Calculated properties

Mg₂Ga₂Se₅ (magnesium gallium selenide) [#164] | rev-vdW-DF2 | energy of formation: -0.88 eV/atom
calcite-type FeBO₃ | HSE06, on the structure from r²SCAN+U | electronic permittivity in HSE06: 4.42
Tl₄Nb₂O₇ (thallium niobium oxide) [#164] | r2SCAN | energy of formation: -1.92 eV/atom
CsCl-type ScZn | r²SCAN, with independent particles | film's extinction coefficient k at 193 nm: 2.88 | film's refractive index n at 193 nm: 1.37 | thickness for an optical density of 3 at 193 nm: 38 nm
Be₂PN₃ [#36] | an optimally tuned hybrid (PBE-based) | computed excess of the least direct gap over the band gap, by the optimally tuned hybrid: 0.15 eV | tuned share of exact exchange at short range: 30.4 % | spread of the Wannier function that it's tuned on: 1.21 Å²
KGaSb₄ (potassium gallium antimonide) [#62], (001) surface | r²SCAN+rVV10 | surface energy: 0.54 J/m2
ordered Ge₀.₁₂₅Si₀.₈₇₅ [#215] | HSE06 | lattice thermal conductivity along a at 300 K by the Boltzmann equation in HSE06: 70.88 W/(m K) | lattice thermal conductivity along b at 300 K by the Boltzmann equation in HSE06: 70.88 W/(m K) | lattice thermal conductivity along c at 300 K by the Boltzmann equation in HSE06: 70.88 W/(m K) | free path beyond which half of the heat is carried at 300 K by the Boltzmann equation in HSE06: 362.6 nm | mean lattice thermal conductivity with one isotope of each element at 300 K by the Boltzmann equation in HSE06: 78.97 W/(m K) | share of the heat-carrying phonons' scattering that is by four-phonon collisions at 300 K by the Boltzmann equation in HSE06: 5.0 %
Cd2Sn2SbP3 [C2] | r²SCAN+rVV10 | density: 5.16 g/cm³ | energy above competing phases: 25 meV/atom | cohesive energy: 2.99 eV/atom
KCrO₃F [#1] | HSE06 | computed band gap: 4.29 eV
Dy-Cu-Zn compound DyCu₄Zn₂ [#139], (112) surface | r2SCAN | surface energy: 1.45 J/m2
Ni3WO6 [R-3], temperature: 300 | Boltzmann equation in r²SCAN+U | mean width of the phonons, as a share of their frequency, at 300 K by the Boltzmann equation in r2SCAN+U: 11.41 %
HfNbC₂ (hafnium niobium carbide) [#166], wavelength: 633, thickness: 10 | r2SCAN | yellowness b*: -11 | chroma C*: 12 | share of sunlight that a flat surface absorbs: 48 % | transmittance of daylight through a film 10 nm thick: 51 % | width of the hyperbolic range of photon energy: 0.00 eV | contrast of the reflectance between polarisations at 633 nm: 2 points
Ba-In-Ga compound Ba₈In₂Ga [#12] | r2SCAN | shear modulus: 9 GPa | Young's modulus: 23 GPa
DyHCl₂ [#194] | r²SCAN+rVV10 | shear modulus: 21 GPa | Young's modulus: 51 GPa
HfTa₃Si₂ (hafnium tantalum silicide) [#42] | r²SCAN with the coupling to phonons | Sommerfeld coefficient γ in r2SCAN: 10.70 mJ/(mol K²)
SrIr4B4 [P42/n] | r2SCAN | bulk modulus: 229 GPa
In₂V₂O₇ (indium vanadium oxide) [#12] | Boltzmann equation in r²SCAN+U | share of the lattice thermal conductivity that is tunnelling between modes at 300 K by the Boltzmann equation in r2SCAN+U: 11.00 % | mean width of the phonons, as a share of their frequency, at 300 K by the Boltzmann equation in r2SCAN+U: 3.70 %
Ti-Zn-Al compound Ti₅Zn₂Al [#139] | r2SCAN | computed band gap: 0.00 eV
chrysoberyl (BeAl₂O₄), (211) surface | r2SCAN (remark: may be polar) | surface energy: 2.29 J/m2
La₂ZnO₄ (lanthanum zinc oxide) [#64] | HSEsol | energy of formation: -2.96 eV/atom
CaZnSe2 [Pmn21] | HSE06 | computed least direct gap: 2.56 eV
Mg-Nb-Pd compound MgNbPd₆ [#123] | r2SCAN | density: 10.31 g/cm³ | energy above competing phases: -54 meV/atom | cohesive energy: 4.61 eV/atom | states at Fermi level: 0.36 per eV per atom
Cu2BeSiTe4 [I-4] | r²SCAN+rVV10 | static permittivity: 11.5
NiAlTeO₆ [#7] | r²SCAN+U | energy of formation: -1.74 eV/atom